Simulation summary

formula	case	theory	effective coordination number of Ce	mean bond length of Ce [Å]	effective coordination number of Hf	mean bond length of Hf [Å]	effective coordination number of Zr	mean bond length of Zr [Å]
cerium-doped Hf0.5Zr0.5O2 in the polar Pca2_1 phase, Ce on 6.25% of cation sites	(001)-oriented film at +2% biaxial strain, single Hf15Zr15Ce2O64 special quasirandom structure	r2SCAN+rVV10	6.7	2.281	6.6	2.146	6.6	2.158